The reaction [C2H5O]* + Hf(NEtMe)4 → NEtMe* + [C2H5O]Hf(NEtMe)3 (Hf(NEtMe)4 = tetrakis(ethylmethylamido)hafnium) at a full inhibitor layer of ethanol (bound by EtOH + OH* → C2H5O* + H2O; 5.9 per nm²), less one molecule per cell, on non-crystalline HfO₂ with 6.7 surface OH groups per square nanometer (1.19 nm² periodic slab, gas held at 10 Pa) was studied in transition-state theory on optB88-vdW//r2SCAN+rVV10 (remark: not checked against measurements; crowded by its periodic images; from a constrained structure, not a true saddle; one patch of a glass that a learned potential made; the separated products may be too high; with estimated vibrations), where its log10 of the net rate per site in s⁻¹ at 150 °C, ignoring competing reactions equals -15.5, its log10 of the net rate per site in s⁻¹ at 250 °C, ignoring competing reactions equals -13.4 and its log10 of the net rate per site in s⁻¹ at 350 °C, ignoring competing reactions equals -12.0.